{"compound": "SrLaNaSTe2", "space_group": "Cmcm", "system": "on the lattice of SrLaAgSTe2", "method": "HSE06", "calculated bandgap energy [eV]": 1.60}
{"compound": "Cu2NiO2", "space_group": "C2/c", "system": "spins 90° spiral", "method": "LDA+U", "magnetic moment [μB per atom]": 0.00}
{"compound": "MgCdHgS3", "space_group": "C2221", "method": "PET-OMat-S (machine-learned potential)", "bulk modulus B [GPa]": 52}
{"compound": "Ga5BP4Sb2", "space_group": "P3m1", "method": "PET-OMAD-S (machine-learned potential)", "mean atomic volume [Å³ per atom]": 21.0}
{"compound": "Na6CrFeSi2C2O14", "space_group": "Pm", "method": "MGGAC", "remark": "not the ground state", "highest spin moment of any atom [Bohr magnetons]": 4.222}
{"compound": "ordered RbAu3Sn0.5Si0.5", "space_group": "R3m", "method": "r2SCAN", "median photon energy of the optical transitions [eV]": 1.460}
{"compound": "Ca2RuCoSn4", "space_group": "Amm2", "system": "+1.5% biaxial strain in the (001) plane, other dimensions held", "method": "PBEsol", "D(E) averaged from about 0.2 eV below to about 0.2 eV above EF [states/eV per atom]": 0.535, "strain energy per atom [meV/atom]": 5.974, "half-trace of the in-plane stress tensor (compression negative) [GPa]": 2.894}
{"compound": "K2LiSb", "space_group": "Cmcm", "method": "WC", "hole effective mass (harmonic mean over directions) [m_0]": 1.573}
{"compound": "Sn3S", "space_group": "Pmm2", "method": "r2SCAN", "reflectivity R(λ = 589 nm) [%]": 54.97, "n(589 nm)": 2.726, "imaginary part of the refractive index at 589 nm": 3.215, "n(193 nm)": 0.892, "imaginary part of the refractive index at 193 nm": 2.242}
{"compound": "ordered In0.5Al0.5P0.5As0.5", "space_group": "Pmm2", "system": "+1.5% uniaxial strain along [001]", "method": "PET-OMat-S (machine-learned potential)", "mean atomic volume [Å³ per atom]": 24.9}
{"compound": "CdSnBr6", "space_group": "R-3", "method": "mBEEF", "conduction-band effective mass [m_0]": 0.41}
{"compound": "ordered TiCuGe0.5Si0.5Sb", "space_group": "P-4m2", "system": "on the lattice of Zr2Cu2GeSiSb2", "method": "r2SCAN-L", "D(E) averaged from about 0.2 eV below to about 0.2 eV above EF [states/eV per atom]": 0.330}
{"compound": "Chevrel-phase NpMo6Se8", "space_group": "R-3", "system": "+1.5% biaxial strain in the (0001) plane", "method": "r2SCAN", "magnetic moment [μB per atom]": 0.26}
{"compound": "TaWMo2Co12", "space_group": "P-6m2", "system": "+1% biaxial strain in the (0001) plane", "method": "PBEsol", "mean atomic volume [Å³ per atom]": 11.3}
{"compound": "LiAs3O8", "space_group": "C2/m", "method": "SCAN", "remark": "doubtful: it includes the strain energy of another functional's geometry", "E_f [eV per atom]": -1.42}
{"compound": "Rb3AlF6", "space_group": "I4/mmm", "method": "vdW-DF-cx", "mean atomic volume [Å³ per atom]": 18.0}